DFT results

Q: What does r2SCAN with HSE06 band edges give for a S self-interstitial in ZnP2S6 [C2/c] (remark: further charges may be stable)?
A: The emission bandwidth at room temperature for hole capture by a center of charge -1 is 0.52 eV.

Task: estimate the r2SCAN+rVV10 with HSE06 band edges result for the Se vacancy in ordered Mg0.5Cd0.5Se [P-4m2] (remark: further charges may be stable).
Answer: 0–0 transition energy for hole capture starting from charge state +1 1.62 eV, d_FC (hole capture, initial charge state +1) 1.20 eV, mean phonon energy of the q → q + 1 hole-capture transition with q = +1 13 meV, Huang–Rhys factor S (lower bound, hole capture, q = +1) 95.6 and classical barrier for nonradiative hole capture in charge state +1 0.04 eV

Task: estimate the DD-RSH-CAM result for Al replacing Zn in CdZn2Te3 [Cc] (at (0.0, 0.42, 0.0), Wyckoff 4a) (remark: further charges may be stable).
Answer: ε(+/-) − E_v 2.40 eV and E_c − ε(+/-) 0.05 eV

Q: What does HSE06 give for the Li vacancy in octalithium plumbate (Li8PbO6) [R-3] (18f site, fractional coordinates 0.02, 0.37, 0.88) (remark: further charges may be stable)?
A: The ε(+/0) − E_v is 0.34 eV, the E_c − ε(+/0) is 3.74 eV, the ε(0/-) − E_v is 0.60 eV and the E_c − ε(0/-) is 3.48 eV.

Task: estimate the r2SCAN+rVV10 with HSE06 band edges result for Er on the Cs site in CsErZnSe3 [Cmcm] (under the most favorable growth conditions for the defect).
Answer: defect formation energy at the valence band maximum (q = +2) -0.48 eV, defect formation energy at the valence band maximum (q = +1) 1.71 eV, defect formation energy at the valence band maximum (q = 0) 3.67 eV, defect formation energy at the valence band maximum (q = -1) 6.05 eV and defect formation energy at the valence band maximum (q = -2) 8.75 eV

Task: estimate the r2SCAN+rVV10 result for PbLa2I8 [C2/m].
Answer: single-layer electron affinity 3.77 eV, layer thickness between outermost atomic planes 4.86 Å, interlayer d-spacing of the bulk 7.09 Å and nearest atom-pair distance across the interlayer gap 4.13 Å

Task: estimate the r2SCAN result for a chemically disordered alloy of CuxAg1−xGaSe2 (x = 0.25) [I-42d].
Answer: average Cu–Se nearest-neighbor distance 2.44 Å and average Ag–Se nearest-neighbor distance 2.64 Å

Task: estimate the r2SCAN+U result for Na2MnP2O7 [P-1].
Answer: mean atomic volume 12.1 Å^3/atom

Task: estimate the r2SCAN with HSE06 band edges result for interstitial F in Cs2ZrF6 [P-3m1].
Answer: emission bandwidth at room temperature for electron capture by a center of charge 0 0.98 eV

Task: estimate the PBE0 result for Ga replacing In adjacent to Zn replacing In in bixbyite indium oxide [Ia-3] (remark: the host may rearrange around Ga_In–Zn_In(+1)).
Answer: ε(+/0) − E_v 0.90 eV

Q: What does HSE06 give for a thortveitite-type scandium pyrogermanate(111) slab (outermost layer O, subsurface O and Sc, from the bulk band edges)?
A: The E_vac − E_VBM is 8.19 eV.

Task: estimate the r2SCAN with HSE06 band edges result for La replacing Sr in BaSr2AlO4F [I4/mcm] (remark: further charges may be stable).
Answer: unpaired-electron count n_unp at a net charge of +1 0.00 and unpaired-electron count n_unp at a net charge of 0 1

Q: What does r2SCAN give for an Y4CS2(010) slab [Cmmm] (outermost layer half a plane of Y2C, subsurface Y)?
A: The average surface stress (f_xx + f_yy)/2 (positive in tension) is 0.5 N/m.

Q: What does HSE06 give for a Te self-interstitial in GaTeCl [Pnnm] (remark: further charges may be stable)?
A: The ε(0/2-) − E_v is 2.53 eV and the E_c − ε(0/2-) is 0.50 eV.

Q: What does DD-RSH-CAM give for Li replacing Mg in magnesite (magnesium carbonate) [R-3c] (remark: further charges may be stable)?
A: The ε(0/-) − E_v is 2.68 eV and the E_c − ε(0/-) is 7.46 eV.

Q: What does r2SCAN give for interstitial Co diffusion in monoclinic zirconia [P21/c] (charge state +2, unpaired electrons: 1) (remark: If the spin changes on the way, to 3 unpaired electrons, the barrier in r2SCAN could be as low as 2.90 eV; If the spin changes on the way, to 3 unpaired electrons, the barrier in HSE06 could be as low as 2.59 eV)?
A: The migration barrier along [1 0 1] is 3.29 eV and the upper bound on the 3D migration barrier is 3.34 eV.